Calculated properties

Q: What does r²SCAN+rVV10 give for C14H18Ag2Br4N2 (space group P2_1/c, #14)?
A: The me* is 7.40 m0.

Task: estimate the r²SCAN result for IrSbAs (space group P2_1/c, #14).
Answer: me* 0.44 m0

Q: What does r²SCAN+rVV10 give for SnO (space group Cmce, #64)?
A: The me* is 0.33 m0.

Task: estimate the r²SCAN result for cubic HfW2O8.
Answer: me* 3.80 m0

Task: estimate the r²SCAN result for LaAgCdAs2 (space group P3m1, #156).
Answer: me* 0.25 m0

Q: What does r²SCAN+rVV10 give for C14H28N2O8 (space group P-1, #2)?
A: The me* is 3.60 m0.

Task: estimate the r²SCAN result for Li2Sr6Cr2ON8 (space group P-1, #2).
Answer: me* 2.00 m0

Task: estimate the r²SCAN result for CaLaON (space group R3m, #160).
Answer: me* 0.64 m0